Relaxed structures from a DFT study of Sc on Hf's site in HfZrO4 (P-1)

They can include metastable forms and reference structures, such as a clean host or a free molecule. Learned potentials proposed many of the starting structures, and made any amorphous part.

A periodic cell (11 Hf, 48 O, 1 Sc and 12 Zr atoms, charge +2, net moment 1 μB), relaxed in HSE06 with forces of up to 0.22 eV/Å left:
72
Lattice="-6.0065 5.1987 -5.2178 -6.0416 -5.2094 -5.2139 -3.3502 0.0228 10.493" pbc="T T T"
O -8.593 -0.829 -7.133
Zr -10.328 0.174 -6.635
Hf -7.435 -2.347 -6.318
Hf -7.334 2.815 -6.319
O -9.072 1.701 -6.051
O -10.965 -1.269 -5.305
O -6.386 -3.945 -5.146
O -11.389 1.266 -5.079
O -6.236 1.31 -5.11
O -8.157 -1.689 -4.46
O -8.098 3.494 -4.459
Sc -5.026 -2.756 -4.185
Hf -9.805 2.402 -4.161
Hf -9.842 -2.825 -4.118
Zr -12.081 -0.228 -3.662
Zr -6.935 -0.178 -3.706
O -8.629 0.912 -3.397
O -10.493 -1.352 -2.711
O -5.405 -1.319 -2.725
O -5.31 3.894 -2.717
O -5.756 -3.896 -2.499
O -10.941 1.339 -2.51
O -5.796 1.373 -2.498
O -7.68 -0.896 -1.815
O -2.521 -0.864 -1.847
O -7.686 4.291 -1.816
O -12.763 -0.834 -1.745
Zr -9.345 0.214 -1.518
Zr -4.264 0.203 -1.539
Zr -14.466 0.26 -1.42
Hf -6.454 -2.377 -1.096
Hf -6.487 2.808 -1.074
O -3.097 1.76 -0.856
O -8.148 -3.517 -0.769
O -8.202 1.743 -0.763
O -9.98 -1.285 -0.091
O -4.89 -1.262 -0.124
O -10.494 1.239 0.111
O -5.379 1.275 0.139
O -7.182 -1.706 0.809
O -12.343 -1.635 0.847
O -7.262 3.519 0.808
Hf -8.865 -2.804 1.091
Hf -8.942 2.395 1.133
Zr -10.983 -0.28 1.533
Zr -6.021 -0.193 1.549
Zr -0.915 -0.224 1.519
O -2.616 0.908 1.845
O -12.607 1.285 1.763
O -7.744 -4.282 1.903
O -7.736 0.893 1.853
O -9.547 -1.349 2.534
O -4.451 -1.35 2.505
O -9.53 3.896 2.567
O -10.072 -3.824 2.755
O -10.028 1.345 2.763
O -4.922 1.348 2.764
O -6.743 -0.879 3.53
Zr -3.363 0.229 3.72
Zr -8.438 0.264 3.769
Hf -5.568 -2.474 4.041
Hf -5.552 2.846 4.16
O -7.273 1.791 4.458
O -7.311 -3.391 4.554
O -9.206 -1.207 5.142
O -4.312 -1.287 5.239
O -9.105 3.966 5.173
O -4.422 1.313 5.367
Hf -8.02 2.438 6.35
O -6.254 -2.66 6.854
Zr -5.023 -0.037 6.887
O -6.873 0.789 6.965

A periodic cell (11 Hf, 48 O, 1 Sc and 12 Zr atoms, charge +1), relaxed in HSE06:
72
Lattice="-6.0065 5.1987 -5.2178 -6.0416 -5.2094 -5.2139 -3.3502 0.0228 10.493" pbc="T T T"
O -8.618 -0.771 -7.163
Zr -10.341 0.153 -6.588
Hf -7.408 -2.37 -6.33
Hf -7.386 2.793 -6.293
O -9.111 1.719 -6.051
O -10.956 -1.275 -5.268
O -6.293 -3.906 -5.164
O -6.264 1.276 -5.1
O -11.394 1.269 -5.011
O -8.173 -1.646 -4.488
O -8.107 3.506 -4.42
Hf -9.831 -2.817 -4.095
Sc -4.808 -2.643 -4.119
Hf -9.814 2.409 -4.095
Zr -6.941 -0.204 -3.693
Zr -12.077 -0.208 -3.583
O -8.629 0.918 -3.374
O -10.506 -1.339 -2.681
O -5.397 -1.285 -2.682
O -5.288 3.886 -2.706
O -5.675 -3.871 -2.464
O -5.823 1.375 -2.473
O -10.926 1.365 -2.409
O -12.854 -0.954 -1.761
O -7.711 -0.949 -1.833
O -2.533 -0.874 -1.8
O -7.621 4.312 -1.829
Zr -9.347 0.228 -1.488
Zr -4.25 0.227 -1.499
Zr -14.594 0.167 -1.442
Hf -6.455 -2.374 -1.061
Hf -6.47 2.819 -1.058
O -3.077 1.769 -0.8
O -8.113 -3.553 -0.685
O -8.136 1.705 -0.732
O -13.064 1.402 -0.398
O -10.026 -1.273 -0.082
O -4.906 -1.272 -0.081
O -10.421 1.276 0.17
O -5.36 1.276 0.164
O -7.249 -1.662 0.782
O -7.242 3.564 0.817
O -12.311 -1.779 0.858
O -12.977 0.873 0.944
Hf -8.92 -2.825 1.144
Hf -8.894 2.396 1.154
Zr -11.094 -0.25 1.477
Zr -0.853 -0.19 1.515
Zr -6.034 -0.229 1.565
O -7.708 0.92 1.902
O -2.535 0.965 1.861
O -7.676 -4.157 2.08
O -9.608 -1.342 2.525
O -4.443 -1.323 2.537
O -9.572 3.883 2.564
O -10.088 -3.849 2.771
O -4.892 1.337 2.772
O -10.072 1.352 2.765
O -6.828 -1.006 3.43
Zr -3.303 0.241 3.73
Zr -8.486 0.234 3.759
Hf -5.5 -2.334 4.22
Hf -5.574 2.797 4.176
O -7.266 1.675 4.504
O -3.985 -1.267 5.139
O -9.186 -1.237 5.138
O -9.139 3.929 5.184
O -4.431 1.271 5.376
O -6.332 -1.682 6.045
Hf -8.03 2.401 6.377
Zr -5.174 -0.201 6.789
O -6.867 0.899 7.107

A periodic cell (11 Hf, 48 O, 1 Sc and 12 Zr atoms, charge -1), relaxed in HSE06:
72
Lattice="-6.0065 5.1987 -5.2178 -6.0416 -5.2094 -5.2139 -3.3502 0.0228 10.493" pbc="T T T"
O -8.54 -0.891 -7.012
Zr -10.253 0.233 -6.742
Hf -7.345 -2.403 -6.287
Hf -7.338 2.819 -6.293
O -9.06 1.731 -6
O -10.929 -1.269 -5.318
O -6.294 -3.948 -5.117
O -11.373 1.275 -5.066
O -6.252 1.275 -5.09
O -8.115 -1.738 -4.396
O -8.079 3.483 -4.401
Hf -9.834 -2.821 -4.118
Hf -9.8 2.387 -4.103
Zr -12.05 -0.216 -3.669
Zr -6.9 -0.246 -3.687
O -8.621 0.877 -3.386
O -10.477 -1.346 -2.702
O -5.357 -1.337 -2.693
O -5.322 3.852 -2.721
O -10.933 1.344 -2.454
O -5.811 1.348 -2.477
O -5.856 -3.887 -2.448
O -12.785 -0.877 -1.768
O -7.668 -0.89 -1.785
O -2.514 -0.875 -1.799
O -7.636 4.324 -1.788
Zr -9.364 0.223 -1.486
Zr -4.242 0.208 -1.513
Zr -14.495 0.254 -1.451
Hf -6.457 -2.392 -1.079
Hf -6.452 2.825 -1.071
O -8.2 -3.469 -0.773
O -8.172 1.729 -0.77
O -3.055 1.733 -0.797
O -10.039 -1.266 -0.085
O -4.894 -1.27 -0.089
O -5.367 1.266 0.136
O -10.484 1.275 0.166
O -7.217 -1.724 0.828
O -7.193 3.478 0.832
O -12.346 -1.731 0.852
Hf -8.945 -2.807 1.123
Hf -8.923 2.396 1.126
Zr -6.03 -0.221 1.548
Zr -0.867 -0.186 1.522
Zr -11.186 -0.202 1.578
O -7.761 -4.321 1.836
O -7.742 0.886 1.844
O -2.615 0.878 1.821
O -12.875 0.872 1.877
O -9.582 -1.332 2.534
O -4.455 -1.34 2.523
O -9.567 3.867 2.54
O -10.062 -3.838 2.77
O -10.047 1.36 2.787
O -4.921 1.353 2.755
O -6.764 -0.865 3.447
Zr -3.338 0.227 3.727
Zr -8.485 0.227 3.757
Hf -5.597 -2.378 4.193
Hf -5.565 2.828 4.168
O -7.291 -3.474 4.443
O -7.288 1.738 4.463
O -3.981 -1.258 5.134
O -9.167 -1.227 5.15
O -9.108 3.952 5.158
O -4.473 1.278 5.37
O -6.295 -1.705 6.06
Sc -8.024 -2.789 6.349
Hf -8.034 2.402 6.364
Zr -5.14 -0.22 6.777
O -6.855 0.891 7.081

A periodic cell (11 Hf, 48 O, 1 Sc and 12 Zr atoms, net moment 1 μB), relaxed in HSE06:
72
Lattice="-6.0065 5.1987 -5.2178 -6.0416 -5.2094 -5.2139 -3.3502 0.0228 10.493" pbc="T T T"
O -8.538 -0.887 -7.043
Zr -10.285 0.186 -6.671
Hf -7.373 -2.41 -6.289
Hf -7.345 2.821 -6.302
O -9.077 1.721 -6.065
O -10.932 -1.28 -5.3
O -6.309 -3.938 -5.111
O -11.371 1.259 -5.06
O -6.246 1.287 -5.094
O -8.126 -1.729 -4.404
O -8.088 3.474 -4.415
Hf -9.835 -2.833 -4.106
Hf -9.814 2.402 -4.109
Zr -6.925 -0.223 -3.691
Zr -12.055 -0.226 -3.646
O -8.64 0.884 -3.401
O -10.478 -1.353 -2.688
O -5.375 -1.314 -2.704
O -5.295 3.884 -2.717
O -5.805 -3.891 -2.456
O -5.814 1.371 -2.485
O -10.94 1.345 -2.448
O -12.791 -0.888 -1.764
O -7.672 -0.893 -1.791
O -2.518 -0.864 -1.797
O -7.634 4.312 -1.795
Zr -9.36 0.224 -1.496
Zr -4.246 0.212 -1.515
Zr -14.505 0.245 -1.443
Hf -6.457 -2.393 -1.09
Hf -6.466 2.815 -1.063
O -8.182 -3.495 -0.771
O -8.174 1.726 -0.769
O -3.068 1.737 -0.793
O -10.013 -1.287 -0.074
O -4.896 -1.278 -0.101
O -5.371 1.26 0.141
O -10.474 1.25 0.166
O -7.206 -1.734 0.824
O -7.198 3.476 0.833
O -12.367 -1.638 0.851
Hf -8.914 -2.843 1.117
Hf -8.92 2.4 1.126
Zr -6.035 -0.225 1.549
Zr -0.88 -0.186 1.526
Zr -11.041 -0.268 1.568
O -2.613 0.879 1.828
O -7.754 -4.33 1.856
O -12.818 0.939 1.856
O -7.748 0.883 1.856
O -9.547 -1.356 2.538
O -4.46 -1.346 2.518
O -9.572 3.856 2.547
O -10.065 -3.845 2.772
O -10.062 1.342 2.779
O -4.922 1.35 2.761
O -6.761 -0.871 3.468
Zr -3.342 0.215 3.727
Zr -8.463 0.245 3.768
Hf -5.603 -2.395 4.201
Hf -5.558 2.83 4.168
O -7.3 -3.488 4.48
O -7.274 1.748 4.484
O -4 -1.269 5.14
O -9.18 -1.218 5.146
O -9.12 3.957 5.167
O -4.47 1.278 5.374
O -6.309 -1.735 6.092
Sc -8.109 -2.688 6.303
Hf -8.035 2.418 6.369
Zr -5.145 -0.217 6.786
O -6.849 0.912 7.077

A periodic cell (11 Hf, 48 O, 1 Sc and 12 Zr atoms, charge +3), relaxed in HSE06 with forces of up to 0.20 eV/Å left:
72
Lattice="-6.0065 5.1987 -5.2178 -6.0416 -5.2094 -5.2139 -3.3502 0.0228 10.493" pbc="T T T"
O -8.63 -0.869 -7.176
Zr -10.296 0.217 -6.638
Hf -7.445 -2.348 -6.35
Hf -7.22 2.702 -6.24
O -8.931 1.526 -5.865
O -10.978 -1.257 -5.323
O -6.371 -3.961 -5.166
O -11.36 1.306 -5.079
O -6.188 1.293 -5.074
O -8.205 3.689 -4.699
O -8.213 -1.65 -4.524
Sc -5.019 -2.794 -4.177
Hf -9.784 2.411 -4.16
Hf -9.849 -2.828 -4.126
Zr -12.073 -0.206 -3.673
Zr -6.982 -0.211 -3.725
O -8.537 1.047 -3.29
O -10.503 -1.337 -2.73
O -5.46 -1.317 -2.75
O -5.325 3.885 -2.719
O -5.796 -3.916 -2.496
O -10.92 1.331 -2.502
O -5.772 1.363 -2.476
O -2.815 -1.566 -2.249
O -7.737 -0.947 -1.863
O -7.748 4.203 -1.922
O -12.802 -0.872 -1.785
Zr -9.332 0.236 -1.499
Zr -4.363 0.21 -1.539
Zr -14.449 0.275 -1.416
Hf -6.483 -2.386 -1.113
Hf -6.495 2.84 -1.078
O -3.049 1.622 -0.841
O -8.126 -3.56 -0.727
O -8.158 1.694 -0.681
O -4.909 -1.264 -0.162
O -10.007 -1.249 -0.09
O -10.5 1.301 0.146
O -5.382 1.282 0.128
O -7.21 -1.655 0.773
O -12.346 -1.613 0.822
O -7.307 3.605 0.765
Hf -8.861 -2.761 1.094
Hf -8.918 2.402 1.15
Zr -11.032 -0.214 1.539
Zr -6.019 -0.19 1.542
Zr -0.907 -0.223 1.5
O -7.689 0.941 1.899
O -2.573 0.969 1.872
O -7.709 -4.205 1.958
O -12.628 1.502 2.014
O -9.579 -1.32 2.513
O -4.46 -1.339 2.483
O -9.624 3.934 2.619
O -10.074 -3.828 2.745
O -9.988 1.339 2.772
O -4.911 1.35 2.755
O -6.754 -0.923 3.511
Zr -3.345 0.238 3.686
Zr -8.406 0.232 3.772
Hf -5.55 -2.482 4.04
Hf -5.552 2.866 4.142
O -7.222 1.732 4.518
O -7.256 -3.428 4.644
O -9.225 -1.234 5.114
O -4.265 -1.265 5.2
O -9.068 3.924 5.197
O -4.408 1.33 5.354
Hf -7.964 2.435 6.381
Zr -4.965 -0.001 6.781
O -6.272 -2.32 7.044
O -6.798 0.758 7.068

A periodic cell (11 Hf, 48 O, 1 Sc and 12 Zr atoms, charge +2, net moment 1 μB), relaxed in DD-RSH-CAM with forces of up to 0.14 eV/Å left:
72
Lattice="-6.0065 5.1987 -5.2178 -6.0416 -5.2094 -5.2139 -3.3502 0.0228 10.493" pbc="T T T"
O -8.596 -0.836 -7.139
Zr -10.324 0.172 -6.635
Hf -7.438 -2.347 -6.317
Hf -7.337 2.818 -6.323
O -9.067 1.691 -6.029
O -10.973 -1.268 -5.312
O -6.376 -3.946 -5.139
O -11.378 1.263 -5.08
O -6.227 1.307 -5.108
O -8.161 -1.676 -4.469
O -8.107 3.509 -4.479
Sc -5.036 -2.762 -4.19
Hf -9.799 2.403 -4.162
Hf -9.837 -2.822 -4.117
Zr -12.082 -0.227 -3.664
Zr -6.936 -0.176 -3.707
O -8.613 0.93 -3.376
O -10.504 -1.349 -2.714
O -5.412 -1.316 -2.738
O -5.329 3.893 -2.719
O -5.751 -3.896 -2.494
O -10.928 1.339 -2.509
O -5.781 1.368 -2.495
O -2.527 -0.877 -1.874
O -7.682 -0.897 -1.825
O -12.77 -0.839 -1.755
O -7.697 4.281 -1.828
Zr -9.341 0.216 -1.519
Zr -4.251 0.202 -1.54
Zr -14.457 0.262 -1.417
Hf -6.453 -2.376 -1.103
Hf -6.492 2.806 -1.075
O -8.138 -3.52 -0.761
O -3.082 1.742 -0.83
O -8.198 1.734 -0.749
O -9.987 -1.28 -0.091
O -4.895 -1.262 -0.136
O -10.49 1.243 0.116
O -5.371 1.28 0.145
O -7.183 -1.692 0.792
O -12.34 -1.638 0.833
O -7.269 3.53 0.797
Hf -8.852 -2.798 1.089
Hf -8.946 2.397 1.136
Zr -10.989 -0.28 1.529
Zr -6.026 -0.187 1.545
Zr -0.919 -0.226 1.52
O -12.656 1.235 1.766
O -7.728 -4.268 1.917
O -7.733 0.904 1.861
O -2.604 0.92 1.861
O -9.56 -1.347 2.527
O -4.463 -1.345 2.501
O -9.537 3.901 2.565
O -10.054 -3.825 2.764
O -10.023 1.344 2.761
O -4.91 1.346 2.766
O -6.758 -0.886 3.497
Zr -3.353 0.24 3.713
Zr -8.438 0.263 3.763
Hf -5.575 -2.469 4.028
Hf -5.553 2.844 4.159
O -7.264 1.772 4.471
O -7.311 -3.38 4.56
O -9.213 -1.211 5.137
O -4.345 -1.288 5.249
O -9.11 3.968 5.171
O -4.4 1.317 5.369
Hf -8.019 2.44 6.348
O -6.286 -2.732 6.89
Zr -5.011 -0.019 6.896
O -6.847 0.829 6.997

A periodic cell (11 Hf, 48 O, 1 Sc and 12 Zr atoms, charge +1), relaxed in DD-RSH-CAM with forces of up to 0.16 eV/Å left:
72
Lattice="-6.0065 5.1987 -5.2178 -6.0416 -5.2094 -5.2139 -3.3502 0.0228 10.493" pbc="T T T"
O -8.627 -0.781 -7.177
Zr -10.339 0.15 -6.586
Hf -7.409 -2.373 -6.331
Hf -7.39 2.791 -6.293
O -9.099 1.699 -6.029
O -10.964 -1.278 -5.278
O -6.276 -3.905 -5.159
O -6.252 1.278 -5.091
O -11.38 1.264 -5.004
O -8.181 -1.633 -4.503
O -8.117 3.522 -4.437
Hf -9.825 -2.818 -4.093
Sc -4.81 -2.637 -4.122
Hf -9.813 2.409 -4.093
Zr -6.949 -0.202 -3.693
Zr -12.08 -0.209 -3.584
O -8.615 0.935 -3.352
O -10.519 -1.337 -2.688
O -5.413 -1.28 -2.691
O -5.306 3.889 -2.711
O -5.663 -3.871 -2.455
O -5.807 1.373 -2.465
O -10.914 1.36 -2.402
O -12.865 -0.966 -1.78
O -7.725 -0.96 -1.849
O -2.552 -0.898 -1.825
O -7.636 4.296 -1.845
Zr -9.344 0.229 -1.485
Zr -4.247 0.226 -1.5
Zr -14.591 0.163 -1.442
Hf -6.463 -2.375 -1.064
Hf -6.474 2.817 -1.06
O -3.061 1.745 -0.778
O -8.106 -3.569 -0.668
O -8.124 1.688 -0.714
O -13.052 1.39 -0.386
O -10.041 -1.27 -0.087
O -4.919 -1.276 -0.09
O -10.408 1.277 0.176
O -5.346 1.273 0.171
O -12.326 -1.757 0.835
O -7.257 -1.654 0.769
O -7.248 3.574 0.803
O -12.951 0.909 0.968
Hf -8.916 -2.827 1.147
Hf -8.889 2.396 1.155
Zr -11.097 -0.251 1.472
Zr -0.859 -0.192 1.516
Zr -6.038 -0.23 1.562
O -7.697 0.931 1.917
O -2.522 0.977 1.881
O -7.67 -4.154 2.091
O -9.623 -1.344 2.517
O -4.458 -1.322 2.529
O -9.583 3.888 2.561
O -10.075 -3.855 2.778
O -4.877 1.335 2.779
O -10.054 1.352 2.772
O -6.833 -1.008 3.412
Zr -3.3 0.24 3.733
Zr -8.48 0.234 3.758
Hf -5.505 -2.333 4.216
Hf -5.578 2.796 4.174
O -7.259 1.661 4.52
O -3.995 -1.269 5.134
O -9.199 -1.236 5.13
O -9.152 3.93 5.18
O -4.422 1.272 5.382
O -6.349 -1.652 6.015
Hf -8.028 2.402 6.379
Zr -5.179 -0.2 6.788
O -6.849 0.921 7.129

A periodic cell (11 Hf, 48 O, 1 Sc and 12 Zr atoms, charge -1), relaxed in DD-RSH-CAM with forces of up to 0.12 eV/Å left:
72
Lattice="-6.0065 5.1987 -5.2178 -6.0416 -5.2094 -5.2139 -3.3502 0.0228 10.493" pbc="T T T"
O -8.556 -0.917 -7.036
Zr -10.246 0.232 -6.741
Hf -7.349 -2.404 -6.286
Hf -7.343 2.819 -6.295
O -9.045 1.708 -5.976
O -10.942 -1.272 -5.327
O -6.281 -3.946 -5.108
O -11.361 1.277 -5.055
O -6.239 1.277 -5.08
O -8.129 -1.715 -4.419
O -8.094 3.506 -4.426
Hf -9.828 -2.822 -4.117
Hf -9.796 2.387 -4.103
Zr -12.056 -0.217 -3.669
Zr -6.907 -0.246 -3.687
O -8.604 0.901 -3.361
O -10.494 -1.344 -2.711
O -5.373 -1.333 -2.701
O -5.338 3.855 -2.731
O -5.794 1.346 -2.468
O -5.841 -3.892 -2.437
O -10.917 1.34 -2.444
O -12.801 -0.901 -1.793
O -7.685 -0.914 -1.81
O -2.531 -0.898 -1.824
O -7.653 4.301 -1.813
Zr -9.357 0.223 -1.485
Zr -4.236 0.208 -1.513
Zr -14.487 0.255 -1.449
Hf -6.462 -2.392 -1.081
Hf -6.457 2.825 -1.072
O -3.041 1.709 -0.772
O -8.185 -3.493 -0.749
O -8.158 1.706 -0.746
O -10.051 -1.269 -0.095
O -4.907 -1.272 -0.099
O -5.354 1.269 0.147
O -10.472 1.277 0.176
O -12.361 -1.707 0.828
O -7.231 -1.7 0.803
O -7.208 3.502 0.807
Hf -8.94 -2.807 1.125
Hf -8.918 2.396 1.127
Zr -6.037 -0.222 1.546
Zr -0.873 -0.185 1.521
Zr -11.192 -0.202 1.578
O -2.598 0.902 1.846
O -7.744 -4.297 1.861
O -12.857 0.894 1.903
O -7.725 0.91 1.868
O -9.598 -1.329 2.525
O -4.471 -1.337 2.513
O -9.584 3.87 2.53
O -10.045 -3.841 2.78
O -4.905 1.35 2.765
O -10.031 1.357 2.796
O -6.781 -0.889 3.422
Zr -3.331 0.226 3.728
Zr -8.478 0.227 3.757
Hf -5.602 -2.378 4.192
Hf -5.57 2.828 4.167
O -7.275 -3.498 4.469
O -7.273 1.714 4.487
O -3.993 -1.261 5.124
O -9.181 -1.226 5.139
O -9.121 3.949 5.148
O -4.46 1.281 5.381
O -6.309 -1.679 6.035
Sc -8.019 -2.789 6.349
Hf -8.029 2.403 6.364
Zr -5.147 -0.219 6.776
O -6.838 0.916 7.105

A periodic cell (11 Hf, 48 O, 1 Sc and 12 Zr atoms, net moment 1 μB), relaxed in DD-RSH-CAM with forces of up to 0.10 eV/Å left:
72
Lattice="-6.0065 5.1987 -5.2178 -6.0416 -5.2094 -5.2139 -3.3502 0.0228 10.493" pbc="T T T"
O -8.553 -0.907 -7.069
Zr -10.284 0.183 -6.663
Hf -7.381 -2.411 -6.29
Hf -7.351 2.819 -6.301
O -9.067 1.698 -6.043
O -10.944 -1.282 -5.307
O -6.299 -3.931 -5.101
O -6.231 1.292 -5.083
O -11.36 1.256 -5.048
O -8.142 -1.705 -4.428
O -8.101 3.498 -4.436
Hf -9.831 -2.834 -4.102
Hf -9.811 2.403 -4.11
Zr -6.933 -0.22 -3.693
Zr -12.061 -0.23 -3.642
O -8.625 0.908 -3.376
O -10.493 -1.351 -2.695
O -5.393 -1.307 -2.715
O -5.307 3.888 -2.722
O -5.798 1.369 -2.475
O -5.784 -3.894 -2.445
O -10.926 1.341 -2.439
O -12.808 -0.912 -1.786
O -7.69 -0.914 -1.816
O -2.536 -0.887 -1.819
O -7.648 4.29 -1.819
Zr -9.357 0.225 -1.495
Zr -4.242 0.212 -1.514
Zr -14.499 0.248 -1.438
Hf -6.46 -2.393 -1.093
Hf -6.471 2.813 -1.065
O -3.056 1.714 -0.768
O -8.165 -3.521 -0.748
O -8.161 1.703 -0.746
O -10.021 -1.292 -0.081
O -4.909 -1.281 -0.111
O -10.463 1.248 0.176
O -5.359 1.262 0.151
O -7.22 -1.713 0.799
O -12.371 -1.622 0.827
O -7.215 3.498 0.809
Hf -8.905 -2.85 1.118
Hf -8.92 2.399 1.128
Zr -6.041 -0.226 1.546
Zr -0.88 -0.185 1.526
Zr -11.038 -0.277 1.562
O -7.735 -4.31 1.883
O -7.732 0.905 1.878
O -2.592 0.903 1.853
O -12.802 0.967 1.875
O -9.56 -1.357 2.526
O -4.475 -1.342 2.507
O -9.589 3.857 2.54
O -10.049 -3.849 2.782
O -10.052 1.335 2.786
O -4.906 1.345 2.771
O -6.782 -0.893 3.44
Zr -3.336 0.213 3.728
Zr -8.459 0.249 3.768
Hf -5.61 -2.394 4.2
Hf -5.561 2.828 4.167
O -7.288 -3.509 4.505
O -7.259 1.726 4.508
O -4.01 -1.274 5.128
O -9.196 -1.215 5.134
O -9.132 3.956 5.159
O -4.454 1.276 5.383
O -6.325 -1.698 6.058
Sc -8.11 -2.671 6.293
Hf -8.026 2.422 6.373
Zr -5.151 -0.219 6.785
O -6.832 0.934 7.105

A periodic cell (11 Hf, 48 O, 1 Sc and 12 Zr atoms, charge +3), relaxed in DD-RSH-CAM with forces of up to 0.29 eV/Å left:
72
Lattice="-6.0065 5.1987 -5.2178 -6.0416 -5.2094 -5.2139 -3.3502 0.0228 10.493" pbc="T T T"
O -8.637 -0.866 -7.189
Zr -10.296 0.217 -6.635
Hf -7.445 -2.351 -6.35
Hf -7.23 2.692 -6.241
O -8.933 1.521 -5.854
O -10.988 -1.254 -5.328
O -6.36 -3.963 -5.159
O -11.352 1.306 -5.074
O -6.186 1.292 -5.075
O -8.201 3.68 -4.697
O -8.217 -1.642 -4.535
Sc -5.01 -2.794 -4.172
Hf -9.777 2.409 -4.16
Hf -9.847 -2.829 -4.125
Zr -12.078 -0.206 -3.671
Zr -6.987 -0.213 -3.726
O -8.537 1.042 -3.282
O -5.469 -1.31 -2.754
O -10.517 -1.339 -2.733
O -5.343 3.886 -2.723
O -5.783 -3.918 -2.493
O -10.909 1.327 -2.494
O -5.76 1.365 -2.473
O -2.821 -1.577 -2.259
O -7.741 -0.951 -1.875
O -7.751 4.206 -1.925
O -12.812 -0.885 -1.801
Zr -9.328 0.234 -1.497
Zr -4.364 0.217 -1.537
Zr -14.448 0.274 -1.414
Hf -6.482 -2.386 -1.115
Hf -6.5 2.843 -1.079
O -3.042 1.621 -0.828
O -8.123 -3.559 -0.721
O -8.155 1.688 -0.673
O -4.918 -1.261 -0.167
O -10.017 -1.25 -0.092
O -5.37 1.282 0.132
O -10.488 1.3 0.151
O -12.353 -1.604 0.81
O -7.215 -1.644 0.76
O -7.31 3.609 0.755
Hf -8.854 -2.762 1.095
Hf -8.914 2.401 1.151
Zr -11.035 -0.217 1.536
Zr -6.02 -0.189 1.542
Zr -0.911 -0.221 1.496
O -7.68 0.949 1.911
O -2.569 0.973 1.879
O -7.703 -4.202 1.967
O -12.631 1.526 2.012
O -9.595 -1.319 2.505
O -4.469 -1.337 2.478
O -9.637 3.937 2.615
O -10.06 -3.83 2.751
O -9.975 1.334 2.776
O -4.9 1.347 2.762
O -6.763 -0.934 3.492
Zr -3.341 0.24 3.686
Zr -8.4 0.227 3.772
Hf -5.555 -2.486 4.039
Hf -5.556 2.866 4.143
O -7.217 1.718 4.533
O -7.251 -3.437 4.642
O -9.23 -1.235 5.113
O -4.282 -1.259 5.196
O -9.078 3.917 5.192
O -4.394 1.329 5.363
Hf -7.963 2.44 6.378
Zr -4.96 0.007 6.781
O -6.274 -2.308 7.05
O -6.784 0.767 7.088

A periodic cell (12 Hf, 48 O and 12 Zr atoms), relaxed in HSE06 with forces of up to 0.14 eV/Å left:
72
Lattice="-6.0065 5.1987 -5.2178 -6.0416 -5.2094 -5.2139 -3.3502 0.0228 10.493" pbc="T T T"
O -8.561 -0.914 -7.045
Zr -10.257 0.213 -6.726
Hf -7.363 -2.394 -6.304
Hf -7.351 2.813 -6.308
O -9.058 1.698 -5.99
O -10.932 -1.276 -5.322
O -6.266 -3.936 -5.092
O -11.381 1.267 -5.07
O -6.254 1.269 -5.093
O -8.129 -1.7 -4.435
O -8.116 3.507 -4.431
Hf -9.832 -2.821 -4.108
Hf -9.817 2.385 -4.109
Zr -12.057 -0.22 -3.667
Zr -6.922 -0.228 -3.69
O -8.615 0.911 -3.367
O -10.484 -1.342 -2.704
O -5.352 -1.345 -2.725
O -5.335 3.856 -2.726
O -5.82 -3.862 -2.471
O -10.938 1.348 -2.451
O -5.804 1.342 -2.47
O -12.797 -0.89 -1.777
O -7.674 -0.911 -1.811
O -2.538 -0.907 -1.825
O -7.656 4.293 -1.808
Zr -14.498 0.228 -1.464
Zr -9.366 0.227 -1.486
Zr -4.23 0.219 -1.505
Hf -6.475 -2.386 -1.067
Hf -6.457 2.818 -1.066
O -3.028 1.699 -0.771
O -8.178 -3.502 -0.741
O -8.161 1.701 -0.746
O -10.038 -1.263 -0.081
O -4.91 -1.271 -0.106
O -5.356 1.275 0.147
O -10.493 1.283 0.161
O -12.363 -1.703 0.837
O -7.233 -1.7 0.811
O -7.214 3.502 0.814
Hf -8.94 -2.812 1.131
Hf -8.924 2.392 1.128
Zr -6.034 -0.215 1.545
Zr -0.901 -0.217 1.528
Zr -11.167 -0.212 1.567
O -7.747 -4.294 1.871
O -12.861 0.911 1.88
O -7.73 0.91 1.867
O -2.59 0.918 1.852
O -9.591 -1.336 2.537
O -4.46 -1.338 2.513
O -9.573 3.871 2.535
O -10.069 -3.853 2.782
O -10.052 1.355 2.782
O -4.916 1.35 2.763
O -6.777 -0.885 3.434
Zr -3.343 0.232 3.733
Zr -8.476 0.238 3.75
Hf -5.586 -2.372 4.172
Hf -5.564 2.83 4.17
O -7.293 -3.479 4.484
O -7.278 1.727 4.483
O -4.013 -1.261 5.136
O -9.148 -1.256 5.153
O -9.132 3.949 5.154
O -4.469 1.287 5.379
O -6.339 -1.692 6.046
Hf -8.05 -2.8 6.364
Hf -8.033 2.404 6.365
Zr -5.145 -0.207 6.785
O -6.84 0.92 7.101
